Simulation summary

According to HSE06@PBE, LaAlPAs (Pmm2) has a theoretical min. direct gap of 0.861 eV.
At the DFT-PBE level, GaAl7N8 (P3m1) (-1.5% biaxial strain in the (0001) plane) shows a lattice parameter along the a axis of 3.092 Å, a cell parameter along the c axis of 20.35 Å, a ρ_calc of 3.652 g/cc, a nearest-neighbor distance averaged over all atoms of 1.892 Å, a shortest Al–neighbor distance in the first coordination shell of 1.886 Å and a distance from aluminum to the furthest atom in its first coordination sphere of 1.909 Å.
According to MACE-MPA-0 (machine-learned potential), Ni2YB2C (I4/mmm) (uniaxial strain ∥ [001]: -1%) has a strain energy per atom of 0.708 meV atom⁻¹ and an applied uniaxial stress (σ > 0 for tension) of -2.093 GPa.
At the MACE-MPA-0 (machine-learned potential) level, AgZr2 (I4/mmm) (uniaxial strain ∥ [100]: +1%) shows a strain energy per atom of 0.453 meV atom⁻¹ and an applied uniaxial stress (σ > 0 for tension) of 0.684 GPa.